DFT results

crystal & symmetry & system & functional & remark & result \\
\hline
β-Si$_{3}$N$_{4}$ & P6$_{3}$/m, No. 176 & carbon substitutional on nitrogen (site 1 of 2), 1 of 16 replaced & r2SCAN & - & net magnetic moment of the simulation cell (spin only) 1 Bohr magnetons; largest local spin magnetic moment μ$_{spin}$ 0.398 Bohr magnetons \\
rutile GeO$_{2}$ & - & nitrogen substitutional on oxygen, 1 of 16 replaced & PBEsol & - & net magnetic moment of the simulation cell (spin only) 1 Bohr magnetons \\
ordered In$_{0.5}$Ga$_{0.5}$Se$_{0.75}$Te$_{0.25}$ & P3m1, No. 156 & neutral indium-on-tellurium antisite, 32-atom supercell & PBE+D3 & doubtful & net magnetic moment of the simulation cell (spin only) 0.969 Bohr magnetons \\
ordered Cd$_{0.5}$Zn$_{0.5}$Se$_{0.5}$Te$_{0.5}$ & R3m, No. 160 & neutral cadmium vacancy, 28-atom supercell & PBEsol & doubtful & net magnetic moment of the simulation cell (spin only) 0.004 Bohr magnetons \\
ordered Ge$_{1.5}$Si$_{1.5}$N$_{4}$ & P-6, No. 174 & gallium substitutional on silicon, 1 of 6 replaced & PBE+D3(BJ) & doubtful: the moment doesn't fit the electron count, so bands are partly filled on this k-mesh & net magnetic moment of the simulation cell (spin only) 0.778 Bohr magnetons; largest local spin magnetic moment μ$_{spin}$ 0.061 Bohr magnetons \\
GeSiO4 & Cmmm & neutral Si vacancy, 24-atom cell & PBE & doubtful: the moment doesn't fit the electron count, so bands are partly filled on this k-mesh & net magnetic moment of the simulation cell (spin only) 3.66 Bohr magnetons; largest local spin magnetic moment μ$_{spin}$ 0.423 Bohr magnetons \\
AgBiPCl & - & S substituting for P in a sheet, under +1% of biaxial strain in its plane, 25% S & HSE06 & doubtful & net magnetic moment of the simulation cell (spin only) 1 Bohr magnetons; largest local spin magnetic moment μ$_{spin}$ 0.202 Bohr magnetons \\
HgMnO$_{3}$ & Pm-3m, No. 221 & neutral mercury-on-manganese antisite, 40-atom supercell & PBE+U & - & net magnetic moment of the simulation cell (spin only) 22.55 Bohr magnetons; largest local spin magnetic moment μ$_{spin}$ 2.939 Bohr magnetons \\
YInAlN3 & P3m1 & neutral Al vacancy, 24-atom cell & r2SCAN & - & net magnetic moment of the simulation cell (spin only) 3 Bohr magnetons; largest local spin magnetic moment μ$_{spin}$ 0.426 Bohr magnetons \\
ordered ScTa$_{0.5}$Nb$_{0.5}$O$_{4}$ & P2, No. 3 & hafnium substitutional on scandium (site 1 of 2), 1 of 4 replaced & PBEsol & - & net magnetic moment of the simulation cell (spin only) 0.999 Bohr magnetons; largest local spin magnetic moment μ$_{spin}$ 0.301 Bohr magnetons \\
ordered Sn$_{1.5}$Ge$_{0.5}$SiN$_{4}$ & Imm2, No. 44 & neutral nitrogen vacancy (next to 1 Ge, 1 Si and 2 Sn), 28-atom supercell & PBEsol & doubtful & net magnetic moment of the simulation cell (spin only) 0.332 Bohr magnetons; largest local spin magnetic moment μ$_{spin}$ 0.045 Bohr magnetons \\
ordered LiTa$_{0.5}$Nb$_{0.5}$O$_{3}$ & R-3, No. 148 & tin substitutional on tantalum, 1 of 4 replaced & vdW-DF-C09 & doubtful: the moment doesn't fit the electron count, so bands are partly filled on this k-mesh & net magnetic moment of the simulation cell (spin only) 0.672 Bohr magnetons; largest local spin magnetic moment μ$_{spin}$ 0.050 Bohr magnetons \\
Cs$_{4}$F$_{2}$ICl & P4/m, No. 83 & tellurium substitutional on chlorine, 1 of 4 replaced & RPBE & - & net magnetic moment of the simulation cell (spin only) 1 Bohr magnetons; largest local spin magnetic moment μ$_{spin}$ 0.753 Bohr magnetons \\
WTe2 & - & Sc substituting for W in a sheet, 1 in 12 & LDA & doubtful & net magnetic moment of the simulation cell (spin only) 0.392 Bohr magnetons; largest local spin magnetic moment μ$_{spin}$ 0.028 Bohr magnetons \\
ordered Ga$_{0.2}$Al$_{0.8}$P & I-4, No. 82 & neutral aluminum vacancy, 30-atom supercell & revPBE & - & net magnetic moment of the simulation cell (spin only) 2.999 Bohr magnetons; largest local spin magnetic moment μ$_{spin}$ 0.219 Bohr magnetons \\
Ga6P5As & P3m1 & neutral Ga-on-P antisite (site 3 of 5), 36-atom cell & PBE & doubtful: the moment doesn't fit the electron count, so bands are partly filled on this k-mesh & net magnetic moment of the simulation cell (spin only) 0.875 Bohr magnetons; largest local spin magnetic moment μ$_{spin}$ 0.304 Bohr magnetons \\